DFT results

According to LDA, Ag2YInS4 (space group I-4) has an electron effective mass m* of 0.26 mₑ.
According to PBEsol, rhombohedral CdZnSi₂O₆ (space group R3, rhombohedral) has an electron effective mass m* of 0.32 mₑ.